Relaxed structures from a DFT study of HNMe2 adsorbed on bare Ge(111), with adatoms and rest atoms (2×2)

They can include metastable forms and reference structures, such as a clean host or a free molecule. Learned potentials proposed many of the starting structures, and made any amorphous part.

A slab (C2Ge75H19N), relaxed in r2SCAN+rVV10 with the first 36 atoms held:
97
Lattice="13.8561 0 0 -6.928 11.9997 0 0 0 31" pbc="T T F"
H 0.021 0.011 5.003
H 6.934 0.01 5
H 3.463 1.998 5.003
H 10.391 2.024 5.003
H 0.006 4.01 5
H 6.949 4.011 5.003
H 3.463 6.024 5.003
H 10.391 5.998 5.003
H 0.021 8.011 5.003
H 6.934 8.01 5
H -3.465 10.024 5.003
H 3.463 9.998 5.003
Ge 0 0 6.544
Ge 6.928 0 6.544
Ge 3.464 2 6.544
Ge 10.392 2 6.544
Ge 0 4 6.544
Ge 6.928 4 6.544
Ge -3.464 6 6.544
Ge 3.464 6 6.544
Ge 0 8 6.544
Ge 6.928 8 6.544
Ge -3.464 10 6.544
Ge 3.464 10 6.544
Ge 4.619 0 7.36
Ge 11.547 0 7.36
Ge 1.155 2 7.36
Ge 8.083 2 7.36
Ge -2.309 4 7.36
Ge 4.619 4 7.36
Ge 1.155 6 7.36
Ge 8.083 6 7.36
Ge -2.309 8 7.36
Ge 4.619 8 7.36
Ge -5.773 10 7.36
Ge 1.155 10 7.36
Ge 4.695 0.006 9.781
Ge 11.55 0.006 9.841
Ge 8.04 1.937 9.8
Ge 1.124 2.064 9.783
Ge -2.225 4 9.799
Ge 4.621 4.006 9.841
Ge 1.12 5.932 9.799
Ge 8.049 6.077 9.799
Ge -2.307 8.007 9.841
Ge 4.703 8.011 9.8
Ge 8.05 9.945 9.783
Ge 1.113 10.072 9.8
Ge 2.317 0.003 10.231
Ge 9.24 4.002 10.239
Ge 2.311 8.002 10.24
Ge 9.255 0.004 10.73
Ge 5.759 2.015 10.735
Ge 12.703 1.987 10.732
Ge 2.327 3.996 10.73
Ge -1.161 6.018 10.729
Ge 5.768 5.992 10.73
Ge -4.601 8.013 10.732
Ge -1.168 9.995 10.735
Ge 5.775 10.024 10.735
Ge 2.311 0.017 12.566
Ge 9.247 4.019 12.628
Ge 2.322 8.023 12.629
Ge 9.075 0.014 13.234
Ge 5.848 1.866 13.242
Ge -1.058 2.14 13.235
Ge 2.148 4.007 13.235
Ge -1.066 5.872 13.233
Ge 5.858 6.149 13.236
Ge 9.076 8.017 13.238
Ge 5.875 9.882 13.239
Ge -1.081 10.152 13.242
Ge 0.157 0.012 13.796
Ge 3.389 1.891 13.78
Ge 10.351 2.097 13.772
Ge 7.034 4.004 13.774
Ge 10.345 5.928 13.78
Ge 3.413 6.096 13.774
Ge 0.107 8.013 13.775
Ge 3.427 9.928 13.779
Ge -3.541 10.132 13.769
Ge 6.929 0.008 14.482
Ge 0 4.008 14.474
Ge 6.929 8.009 14.479
Ge 2.297 0.017 15.249
Ge 9.242 4.006 15.205
Ge 2.313 8.008 15.206
H 0.287 1.473 17.093
H 7.041 10.972 17.192
N 1.84 0.118 17.445
H 1.847 2.219 17.451
H -5.368 10.04 17.586
C 1.179 1.401 17.717
C -5.913 10.957 17.804
H 2.733 0.076 17.926
H 0.89 1.485 18.769
H -6.194 10.98 18.861

A slab (C2Ge75H19N), relaxed in r2SCAN+rVV10 with the first 36 atoms held:
97
Lattice="13.8561 0 0 -6.928 11.9997 0 0 0 31" pbc="T T F"
H 0.021 0.011 5.003
H 6.934 0.01 5
H 3.463 1.998 5.003
H 10.391 2.024 5.003
H 0.006 4.01 5
H 6.949 4.011 5.003
H 3.463 6.024 5.003
H 10.391 5.998 5.003
H 0.021 8.011 5.003
H 6.934 8.01 5
H -3.465 10.024 5.003
H 3.463 9.998 5.003
Ge 0 0 6.544
Ge 6.928 0 6.544
Ge 3.464 2 6.544
Ge 10.392 2 6.544
Ge 0 4 6.544
Ge 6.928 4 6.544
Ge -3.464 6 6.544
Ge 3.464 6 6.544
Ge 0 8 6.544
Ge 6.928 8 6.544
Ge -3.464 10 6.544
Ge 3.464 10 6.544
Ge 4.619 0 7.36
Ge 11.547 0 7.36
Ge 1.155 2 7.36
Ge 8.083 2 7.36
Ge -2.309 4 7.36
Ge 4.619 4 7.36
Ge 1.155 6 7.36
Ge 8.083 6 7.36
Ge -2.309 8 7.36
Ge 4.619 8 7.36
Ge -5.773 10 7.36
Ge 1.155 10 7.36
Ge 4.701 0.004 9.793
Ge 11.551 0.005 9.838
Ge 8.056 1.953 9.79
Ge 1.11 2.072 9.8
Ge -2.236 4.002 9.789
Ge 4.622 4.006 9.838
Ge 1.119 5.934 9.797
Ge 8.048 6.064 9.789
Ge -2.306 8.005 9.841
Ge 4.704 7.996 9.8
Ge 8.045 9.936 9.797
Ge 1.118 10.072 9.793
Ge 2.311 0.003 10.236
Ge 2.312 8.002 10.236
Ge 9.248 4.017 10.273
Ge 9.253 0.005 10.71
Ge 5.77 2.016 10.711
Ge 12.687 1.991 10.742
Ge 2.328 4 10.729
Ge -1.166 6.012 10.725
Ge 5.773 5.982 10.742
Ge -4.602 7.996 10.725
Ge -1.159 9.991 10.731
Ge 5.765 10.016 10.729
Ge 2.312 0.03 12.624
Ge 9.243 4.01 12.634
Ge 2.335 8.016 12.624
Ge 9.089 0.013 13.2
Ge 5.86 1.878 13.2
Ge -1.105 2.149 13.249
Ge 2.143 4.014 13.233
Ge -1.055 5.877 13.235
Ge 5.879 6.117 13.249
Ge 9.082 8.025 13.235
Ge 5.869 9.863 13.232
Ge -1.074 10.139 13.239
Ge 10.348 5.923 13.705
Ge 0.101 0.013 13.768
Ge 3.423 1.93 13.768
Ge 10.302 2.103 13.811
Ge 7.064 3.973 13.813
Ge 3.426 6.094 13.768
Ge 0.123 8.008 13.776
Ge 3.424 9.929 13.768
Ge -3.518 10.11 13.776
Ge 6.937 0.015 14.425
Ge -0.003 4.004 14.481
Ge 6.934 7.999 14.481
Ge 2.311 0.015 15.203
Ge 2.322 8.009 15.203
Ge 9.12 3.793 15.364
H 7.91 1.697 16.374
N 8.338 2.428 16.953
H 10.133 1.358 17.081
H 6.521 3.455 17.105
C 9.416 1.834 17.75
C 7.297 3.065 17.764
H 9.924 2.621 18.308
H 7.735 3.893 18.322
H 9.028 1.091 18.452
H 6.851 2.356 18.468

A slab (C2Ge75H19N), relaxed in r2SCAN+rVV10 with the first 36 atoms held:
97
Lattice="13.8561 0 0 -6.928 11.9997 0 0 0 31" pbc="T T F"
H 0.021 0.011 5.003
H 6.934 0.01 5
H 3.463 1.998 5.003
H 10.391 2.024 5.003
H 0.006 4.01 5
H 6.949 4.011 5.003
H 3.463 6.024 5.003
H 10.391 5.998 5.003
H 0.021 8.011 5.003
H 6.934 8.01 5
H -3.465 10.024 5.003
H 3.463 9.998 5.003
Ge 0 0 6.544
Ge 6.928 0 6.544
Ge 3.464 2 6.544
Ge 10.392 2 6.544
Ge 0 4 6.544
Ge 6.928 4 6.544
Ge -3.464 6 6.544
Ge 3.464 6 6.544
Ge 0 8 6.544
Ge 6.928 8 6.544
Ge -3.464 10 6.544
Ge 3.464 10 6.544
Ge 4.619 0 7.36
Ge 11.547 0 7.36
Ge 1.155 2 7.36
Ge 8.083 2 7.36
Ge -2.309 4 7.36
Ge 4.619 4 7.36
Ge 1.155 6 7.36
Ge 8.083 6 7.36
Ge -2.309 8 7.36
Ge 4.619 8 7.36
Ge -5.773 10 7.36
Ge 1.155 10 7.36
Ge 4.694 0.003 9.783
Ge 11.55 0.004 9.841
Ge 8.042 1.935 9.799
Ge 1.12 2.067 9.782
Ge -2.225 3.998 9.8
Ge 4.621 4.003 9.842
Ge 1.12 5.932 9.799
Ge 8.048 6.075 9.798
Ge -2.306 8.004 9.84
Ge 4.702 8.008 9.798
Ge 8.052 9.946 9.784
Ge 1.111 10.071 9.8
Ge 2.314 0.01 10.233
Ge 9.239 4.002 10.239
Ge 2.311 8.002 10.239
Ge 9.256 0.002 10.73
Ge 5.76 2.012 10.732
Ge 12.702 1.984 10.736
Ge 2.327 3.994 10.733
Ge -1.161 6.016 10.73
Ge 5.768 5.989 10.729
Ge -4.601 8.01 10.727
Ge -1.169 9.992 10.736
Ge 5.775 10.019 10.729
Ge 2.313 0.006 12.573
Ge 9.251 4.016 12.627
Ge 2.317 8.019 12.628
Ge 9.076 0.01 13.235
Ge 5.859 1.863 13.24
Ge -1.056 2.131 13.241
Ge 2.15 4.004 13.241
Ge -1.063 5.864 13.234
Ge 5.856 6.142 13.234
Ge 9.081 8.018 13.226
Ge 5.87 9.871 13.23
Ge -1.091 10.15 13.241
Ge 3.401 1.885 13.76
Ge 10.351 2.094 13.771
Ge 7.038 4.001 13.775
Ge 10.348 5.927 13.776
Ge 3.412 6.095 13.775
Ge 0.103 8.011 13.772
Ge 3.425 9.924 13.777
Ge -3.547 10.128 13.789
Ge -6.776 11.992 13.789
Ge 6.929 0 14.482
Ge 0.001 4.001 14.481
Ge 6.934 8.001 14.463
Ge 9.243 4.005 15.205
Ge 2.312 8.007 15.205
Ge -4.641 11.955 15.26
H 7.328 10.064 16.944
H -4.129 9.422 17.091
N -4.926 11.322 17.424
H 6.866 11.714 17.389
H -2.944 10.642 17.582
C 7.54 10.892 17.624
C -3.954 10.272 17.752
H 2.191 0.153 17.976
H 7.373 10.558 18.652
H -4.06 9.945 18.791

A slab (C2Ge75H19N), relaxed in r2SCAN+rVV10 with the first 36 atoms held:
97
Lattice="13.8561 0 0 -6.928 11.9997 0 0 0 31" pbc="T T F"
H 0.021 0.011 5.003
H 6.934 0.01 5
H 3.463 1.998 5.003
H 10.391 2.024 5.003
H 0.006 4.01 5
H 6.949 4.011 5.003
H 3.463 6.024 5.003
H 10.391 5.998 5.003
H 0.021 8.011 5.003
H 6.934 8.01 5
H -3.465 10.024 5.003
H 3.463 9.998 5.003
Ge 0 0 6.544
Ge 6.928 0 6.544
Ge 3.464 2 6.544
Ge 10.392 2 6.544
Ge 0 4 6.544
Ge 6.928 4 6.544
Ge -3.464 6 6.544
Ge 3.464 6 6.544
Ge 0 8 6.544
Ge 6.928 8 6.544
Ge -3.464 10 6.544
Ge 3.464 10 6.544
Ge 4.619 0 7.36
Ge 11.547 0 7.36
Ge 1.155 2 7.36
Ge 8.083 2 7.36
Ge -2.309 4 7.36
Ge 4.619 4 7.36
Ge 1.155 6 7.36
Ge 8.083 6 7.36
Ge -2.309 8 7.36
Ge 4.619 8 7.36
Ge -5.773 10 7.36
Ge 1.155 10 7.36
Ge 4.711 0.004 9.784
Ge 8.054 1.944 9.796
Ge 1.112 2.08 9.784
Ge -2.226 3.998 9.789
Ge 4.62 4.001 9.831
Ge 1.121 5.946 9.795
Ge 8.049 6.09 9.799
Ge -2.323 7.997 9.837
Ge 4.715 8.015 9.799
Ge -5.768 10.007 9.82
Ge 1.112 10.072 9.789
Ge 4.624 11.985 9.837
Ge 9.244 4.017 10.232
Ge 2.322 8.013 10.229
Ge 2.373 0.109 10.367
Ge 5.772 2.014 10.706
Ge 12.687 1.978 10.707
Ge 2.323 4.005 10.704
Ge -1.166 6.015 10.716
Ge 5.765 5.983 10.717
Ge -1.165 9.976 10.707
Ge 2.329 11.997 10.715
Ge -4.61 8.022 10.758
Ge 5.79 10.018 10.758
Ge 9.233 3.951 12.619
Ge 2.27 7.971 12.615
Ge -4.891 11.527 12.618
Ge 5.844 1.83 13.188
Ge -1.085 2.075 13.189
Ge 2.128 3.976 13.186
Ge -1.103 5.821 13.212
Ge 5.839 6.109 13.218
Ge -1.124 10.097 13.188
Ge 2.131 11.955 13.211
Ge 9.043 7.933 13.272
Ge 5.815 9.797 13.271
Ge 7.031 3.96 13.748
Ge 3.38 6.068 13.744
Ge 10.333 2.029 13.757
Ge 10.322 5.856 13.789
Ge 0.056 7.962 13.753
Ge 3.376 9.866 13.783
Ge -3.536 9.992 13.879
Ge 6.957 11.933 13.879
Ge 3.476 2.019 14.037
Ge -0.034 3.95 14.421
Ge -0.024 11.944 14.421
Ge 6.895 7.94 14.51
Ge 2.323 0.025 15.239
Ge 9.245 3.934 15.2
Ge 2.251 7.974 15.195
H 4.549 3.855 15.524
N 4.064 3.033 15.889
H 5.903 2.027 16.131
H 2.284 4.146 16.115
C 5.008 2.251 16.707
C 2.917 3.479 16.698
H 4.528 1.314 16.992
H 2.332 2.605 16.987
H 5.279 2.809 17.607
H 3.265 3.996 17.596
